gas-phase dissociative electron attachment e⁻ + MgMeCl → MgMe + Cl⁻; CCSD(T)//ωB97X-D3(BJ) (remark: not checked against measurements); 0 K thermochemical threshold energy 1.40 eV
hydroxylated bixbyite In2O3(111) surface with a bridging OH density of 3.4 nm⁻², reaction O-H* + Si2Cl6 → O-Si(SiCl3)Cl2* + HCl (first ligand exchange; SiCl3 = trichlorosilyl), surface cell area 1.78 nm²; r2SCAN+rVV10 (remark: other bonds change too); ZPE(TS) − ZPE(adsorbed state) -0.07 eV; ΔZPE of the transition state relative to the separated reactants 0.00 eV; difference in zero-point energy between the separated products and the separated reactants (products minus reactants) -0.10 eV
N in place of O at the 180° domain wall on (100) in polar orthorhombic (Pca21) ZrO2, with the tetragonal pattern kept and the polar layers in register, charge -1, defect at (0.25, 0.75, 0.25) of the non-polar parent's cell, 3-fold O site, one defect per 51 Å² of wall, wall moving with oxygen staying in its cation tetrahedron; HSE06 on r2SCAN+rVV10 geometries (remark: not checked against measurements; depends on the cell's width); activation energy for motion of an equal area of pristine domain wall 0.210 eV
diffusion of the Cu self-interstitial along the (112)[1-10] symmetric tilt grain boundary in θ-CuAl2; r2SCAN (remark: not checked against measurements; may depend on the cell's width); barrier height for diffusive migration along [1-10] 1.26 eV; barrier height for diffusive migration along [11-1] 1.26 eV; minimum migration barrier over directions, relative to the bulk value 0.52 eV; migration barrier in the easiest direction minus the bulk's, plus the segregation energy -0.72 eV
H on S's site in free-standing monolayer 1T-PtS2; HSE06 (remark: a hybrid suits the metal reservoir poorly; a lower bound, as the guest's own compounds aren't counted; not checked against measurements); neutral defect formation energy (Pt-rich, H from H2 gas) 1.26 eV; neutral defect formation energy (S-rich, H from H2 gas) 1.98 eV
regular O atom near the a-Al2O3/a-InGaZn4O7 interface, 0.4 Å into the amorphous Al2O3 from interface 2, total charge +1, reaction: O-H → H on another O, sought towards the channel's middle; HSE06 + transition-state theory with a kT/h prefactor (remark: one path at one site in one model; not checked against measurements); log10 of the ZPE-corrected forward rate constant in s⁻¹ at 125 °C 10.5; log10 of the ZPE-corrected forward rate constant in s⁻¹ at 400 °C 11.7; log10(k_rev/s⁻¹) with zero-point energy correction at 125 °C 7.0; log10(k_rev/s⁻¹) with zero-point energy correction at 400 °C 9.7
perovskite SrTiO3 with 1 substitutional Al_Ti and 1 interstitial H in 4 formula units, most stable configuration found, fully relaxed, P1 symmetry, pseudocubic a ≤ b ≤ c; LDA (remark: not checked against measurements; the cell is polar, so this may be a frozen ferroelectric's response; omits the quantum motion that keeps real SrTiO3 non-polar; includes local shifts around the defects); ionic polarization P_ion (nominal charges) 13.1 μC/cm2
*Al(C2H5)3Cl + *Rh(PF3)2 → *Al(C2H5)2Cl + *Rh(C2H5)(PF3)2 on the mixed Al/Rh-terminated RhAl(110) surface; harmonic transition-state theory on optB88-vdW//rev-vdW-DF2 (remark: the same calculation in rev-vdW-DF2 missed its lab check on barriers; only an estimate, as no saddle converged; further bonds break past the saddle); log10 of the forward rate coefficient in s⁻¹ per surface site at 200 °C, for unit coverages of the reactants 1.6; log10 of the forward rate coefficient in s⁻¹ per surface site at 300 °C, for unit coverages of the reactants 3.4; log10 of the forward rate coefficient in s⁻¹ per surface site at 400 °C, for unit coverages of the reactants 4.8; log10 of the reverse rate constant in s⁻¹ at 300 °C, per site at unit coverages 1.9
gas-phase reaction SiCl(CH3)3 → Si(CH2)(CH3)2 + HCl; optB88-vdW//PBE0-D3(BJ) (remark: the same calculation in ωB97M-V missed its lab check on main-group barriers; the saddle lies below the separated products); activation enthalpy ΔH‡ at 298 K, one step 278.1 kJ mol⁻¹
amorphous InGaZnO4, O atom (bonded to 2 In and 2 Ga; 2.87 Å from the defect) at an O vacancy holding one H (charge -1; as H on metal; the missing O was bonded to 2 Ga and 1 Zn; nearest metals Zn at 1.6 Å, Ga at 1.8 Å, Ga at 1.9 Å, Zn at 3.2 Å and In at 3.3 Å); HSE06 on r2SCAN geometries (remark: such values missed their lab check; a learned potential made the glass; it may ionize in a larger cell; metals trap two of the electrons, and in HSE06 such forms are almost never as stable as charge +1); oxygen-17 quadrupolar coupling C_Q 3.29 MHz
dissociation of TaCl3(OH)⁺ into TaCl3⁺ and OH in the gas phase; ωB97M-V//ωB97X-D3(BJ) (remark: not checked against measurements); 0 K dissociation energy 5.72 eV
the gas-phase reaction Ta(NtBu)H(NMe2)2 → Ta(NtBu)(NMe2) + HNMe2; CCSD(T)//PBE0-D3(BJ) (remark: not checked against measurements); ΔrH(298 K) 321.1 kJ mol⁻¹